DFT results

| Compound | Space group | System | Method | Average nearest-neighbor outward relaxation at the defect site [Å] | Largest displacement magnitude among host-lattice atoms [Å] |
|---|---|---|---|---|---|
| platinum palladium boride (Pt2Pd4B) | #70 | neutral vacant Pt site (Va_Pt), cell size N_atoms = 28 | r2SCAN meta-GGA | 0.030 | 0.065 |
| SrTi2O5 | C2 | neutral Ti vacancy (site 1 of 3), 48-atom cell | HSE06 hybrid DFT | -0.114 | 0.921 |
| SnSTe | Imma | neutral Sn vacancy (6-fold site), 36-atom cell | r2SCAN meta-GGA | -0.344 | 0.762 |
| tantalum tungsten molybdenum carbide (TaW2Mo3C3) | #8 | neutral vacant Mo site (Va_Mo) (site 2 of 3), cell size N_atoms = 27 | DFT (PBEsol) | -0.039 | 0.061 |
| Rh-Pt compound Rh8Pt3 | #12 | neutral vacant Rh site (Va_Rh) (site 1 of 4), cell size N_atoms = 33 | r2SCAN meta-GGA | -0.042 | 0.083 |
| Hf-Pt-Sn compound HfPt9Sn2 | #123 | neutral vacant Pt site (Va_Pt) (site 2 of 4), cell size N_atoms = 24 | r2SCAN meta-GGA | -0.039 | 0.110 |
| potassium titanium tantalum oxide (K3TiTa2O9) | #164 | neutral vacant O site (Va_O) (next to 1 Ta and 1 Ti), cell size N_atoms = 30 | r2SCAN meta-GGA | 0.299 | 0.303 |
| strontium hafnium iron oxide (Sr3HfFe2O9) | #164 | neutral vacant Fe site (Va_Fe), cell size N_atoms = 45 | r2SCAN meta-GGA | 0.203 | 0.266 |